Calculated properties

At the HSE06 hybrid DFT level, an In–Ag defect pair (InZn–AgZn) in wurtzite zinc oxide (P6₃mc, no. 186) (charge +1, spin 1/2, about C1 symmetry, nucleus: Zn with 4 O at 1.95 to 1.99 Å, 3.05 Å from the atom with the most spin) (remark: the isotropic part lacks core polarization) shows a smallest-magnitude principal value of the ⁶⁷Zn hyperfine tensor of -4.66 MHz, an intermediate-magnitude principal value of the ⁶⁷Zn hyperfine tensor of -6.90 MHz and a largest-magnitude principal value of the ⁶⁷Zn hyperfine tensor of -7.39 MHz. According to r2SCAN meta-GGA, an O atom (of a hydroxyl; neighbours Ga at 1.90 Å (which has 4 O), Ga at 2.05 Å (5 O); H at 0.984 Å; 0.98 Å from the defect) at interstitial H (charge +1; as a hydroxyl; nearest metals Ga at 2.4 Å, Ga at 2.4 Å, Ga at 2.8 Å, Zn at 3.0 Å and Ga at 3.1 Å) in amorphous In-Ga-Zn oxide (In:Ga:Zn = 1:4:1) (remark: such values missed their lab check; a learned potential made the glass) has a ¹⁷O C_Q of -5.56 MHz and an asymmetry η_Q of the quadrupole coupling tensor of 0.72. According to DD-PBE0 on HSE06 geometries, Tc on Si's site in β-Si3N4 (P63/m) (charge +1, spin 1, about Cs symmetry, nucleus: Tc with 4 N at 1.83 to 1.92 Å, part of the defect and with the most spin) has an atomic spin population (Voronoi partitioning) of 1.389 electrons. At the PBEsol on HSE06 geometries level, a H–Si defect pair (Hᵢ–Si_Ga) in zinc-blende gallium phosphide (charge +1, spin 1/2, about C3v symmetry, nucleus: H with 1 P at 1.62 Å and 1 Si at 1.63 Å, part of the defect, 1.62 Å from the atom with the most spin) (remark: this charge is never the stable one) shows an A_iso(¹H) of -23.4 MHz, an electron–nuclear dipolar coupling A_dip of ¹H (A∥ = A_iso + 2A_dip) of 22.6 MHz and an atomic spin population (Voronoi partitioning) of 0.140 electrons. At the rev-vdW-DF2 level, Rh(EtCp)(chd) adsorbed on Rh(100) (chd: 1,3-cyclohexadiene) (remark: this method missed its lab check on binding energies) shows a harmonic Gibbs free energy of adsorption at 10 Pa and 200 °C of -0.58 eV, a harmonic Gibbs free energy of adsorption at 10 Pa and 300 °C of -0.30 eV and a harmonic Gibbs free energy of adsorption at 10 Pa and 400 °C of -0.03 eV. At the r2SCAN+rVV10 level, C-doped monoclinic Hf₀.₅Zr₀.₅O₂ (P21/c) with C on 1.56% of anion sites and charge-compensating vacancies on 1.56% of O sites (stress-free, one quasi-random Hf16Zr16CO62 cell) shows a unit-cell angle β of 99.4 degrees and a V/N_cation of 34.83 Å^3. According to TASK on r2SCAN+rVV10 geometries, hexagonal 2H-MoTe₂ (P63/mmc) with Mo sites 3.12% occupied by V (4.1×10²⁰ dopants/cm³) (bulk layered crystal, periodic array of neutral dopants, at the undoped r2SCAN+rVV10 lattice, no spin-orbit coupling) (remark: not checked against measurements) has a valence band edge shift due to doping (lowest split component) of -0.268 eV, a spectral weight (SW) of the lowest of the levels split from the top of the valence band of 7 %, a change in energy with doping of the next-to-lowest level arising from valence band edge splitting of 0.059 eV and a weight of the second-lowest split VBM level in the spectral function of 91 %. According to r2SCAN+rVV10, the reaction N2H4 → NH2* + NH2* (dissociative adsorption) on unpassivated Cu(111) surface (0.88 nm² cell) (remark: not checked against measurements) has a pre-reaction adsorption energy, negative when bound of -0.98 eV and an energy of reaction, from isolated reactants to product of -2.11 eV.